compound, space group, method, remark, formation energy [eV/atom], experiment
TaNiCuAl, No. 216, mBEEF, -, -0.32, -
InS, Fm-3m, PET-OMat-S (machine-learned potential), doubtful: it includes the strain energy of another functional's geometry, -0.40, InS (Pnnm): formation enthalpy = -33 kcal/mol (298 K)
Ti2SiGe3, P3m1, HSE06, -, 0.36, -
RaSe2, No. 15, LAK, doubtful: it includes the strain energy of another functional's geometry, -1.50, -
Cd2ZrO4, No. 74, LDA, -, -2.31, -
MnCo5Pt2, I4/mmm, SevenNet-l3i5 (machine-learned potential), -, -0.07, -
CdSn4Te5, No. 79, vdW-DF3-opt1, -, -0.31, -
Cs5AuI4, No. 139, PBEsol, -, -1.38, -
ZrTi3Si4, Pm, r2SCAN, -, -0.82, -
Lu2CuAl3, Cm, HSE06, -, -0.48, -
RuRh2Ag, P3m1, RPA@PBEsol, doubtful: it includes the strain energy of another functional's geometry, 0.20, -
B5N4As, No. 82, PET-MAD-S 1.6+D3(BJ) (machine-learned potential), -, -0.63, -
CaFeOTe, No. 11, HSE06, -, -1.75, -
ScGa2Zr3N6, C2/m, MACE-MPA-0 (machine-learned potential), -, -1.12, -
MgTl2ZnF6, No. 225, r2SCAN, -, -2.71, -
SnTeH2, No. 166, rev-vdW-DF2, -, 0.41, -
BaCuSn, P63/mmc, PBEsol, -, -0.38, -
Cr5S4, I4/m, r²SCAN+rVV10, not the ground state; doubtful, -0.58, -
RbMgCsF4, No. 107, LDA, doubtful: it includes the strain energy of another functional's geometry, -3.31, -
Cu4ZrS4, I-42m, HSE06, -, -0.76, -
chalcopyrite BeSiN2, -, PBEsol, -, -1.37, -
Ti3AuN, No. 221, PBEsol, -, -1.14, -
HgBeS2, No. 8, r²SCAN+rVV10, -, -0.72, -
TaNi3, No. 223, r²SCAN-L, -, -0.26, -